N₂O precursor or reactant on an unpassivated β-Si₃N₄(0001) surface, molecular adsorption, coverage 0.67 nm⁻²
functional: r2SCAN+rVV10
remark: not checked against measurements; the surface is metastable, as it has a lower form
adsorption energy (negative if bound): -2.60 eV

AlCl₃ on alpha-cristobalite SiO₂(101) bearing 4.9 surface Si-H bonds per nm², molecular adsorption, coverage 0.61 nm⁻²
functional: r2SCAN+rVV10
remark: not checked against measurements; counts from the monomer, though the vapour can be largely dimers
adsorption energy (negative if bound): -0.96 eV

TiBr₄ on Si(100)-(2×1) with each dimer atom capped by a single H, molecular adsorption, coverage 0.85 nm⁻²
functional: ωB97M-V//r2SCAN+rVV10
remark: not checked against measurements
adsorption energy (negative if bound): -0.50 eV

Ru(EtCp)(dmpd) adsorbed on Ru(0001) precovered with 7.5 NH per nm², 1.59 nm² cell, dmpd: 2,4-dimethylpentadienyl
functional: optB88-vdW//rev-vdW-DF2
remark: the same calculation in rev-vdW-DF2 missed its lab check on clean surfaces
adsorption energy (negative if bound): -1.07 eV

HCl adsorbed on bare amorphous HfO2, coverage 0.84 per nm², intact
functional: ωB97M-V//r2SCAN+rVV10
remark: not checked against measurements; one small patch, and a learned potential made the glass; at best metastable, as a reacted form is lower in r2SCAN+rVV10
adsorption energy (negative if bound): -0.58 eV

CO-precovered Mo(110) (7.1 CO per nm²) with adsorbed NH₃, periodic surface cell of 1.12 square nanometres
functional: r2SCAN+rVV10//rev-vdW-DF2
remark: the same calculation in rev-vdW-DF2 missed its lab check on clean surfaces
adsorption energy (negative if bound): -1.61 eV
change in adsorption energy from the clean surface (positive if weaker): -0.40 eV

Hf(NEt2)4 adsorbed on TiN(111), with a full layer of O in the places of the next N, and H on one O in three, molecular adsorption, coverage 0.62 nm⁻²
functional: rev-vdW-DF2
remark: not checked against measurements; an idealized termination; at best metastable, as a reacted form is lower in r2SCAN+rVV10
adsorption energy (negative if bound): -1.19 eV

HCHO adsorbed on Si/Ti-terminated C54-TiSi2(131) (axes a < b < c)
functional: RPBE//rev-vdW-DF2
remark: the same calculation in rev-vdW-DF2 missed its lab check
adsorption energy (negative if bound): -1.66 eV
formation energy (against CH4(g), H2O(g) and H2(g)): 0.71 eV

imidazole adsorbed on diamond(100)-(2×1), with one H on each dimer atom, molecular adsorption, coverage 0.99 nm⁻²
functional: ωB97M-V//r2SCAN+rVV10
remark: not checked against measurements
adsorption energy (negative if bound): -0.44 eV

pyridine adsorbed on amorphous InGaZnO4 with 6.9 OH per nm², molecular adsorption, coverage 0.86 nm⁻²
functional: RPBE-D3//r2SCAN+rVV10
remark: not checked against measurements; one small patch, and a learned potential made the glass; the surface is metastable, as it has a lower form; a bond of the surface opens
adsorption energy (negative if bound): -1.04 eV

SnCl₄ on fluorinated α-Al₂O₃(0001) with 15.3 bridging F/nm², molecular adsorption, coverage 0.73 nm⁻²
functional: HSE06-D3//r2SCAN+rVV10
remark: not checked against measurements
adsorption energy (negative if bound): -0.51 eV

CH3 adsorbed on bare Ir(111), coverage 0.98 per nm², intact
functional: r2SCAN+rVV10
remark: this method missed its lab check
adsorption energy (negative if bound): -2.07 eV